{"formula": "Cd2 Cs1 P2 Rb1", "sg": "P3̄m1, no. 164", "case": "(112̄0)-oriented surface, slab thickness = 4.4 Å", "xc": "r2SCAN meta-GGA", "calculated min. direct gap [eV]": 1.447}
{"formula": "Al2 Hf3 Nb1", "sg": "P3̄m1, no. 164", "case": "(101̄0)-oriented surface, slab thickness = 8.3 Å", "xc": "r2SCAN meta-GGA", "γ_surf [J/m²]": 2.22}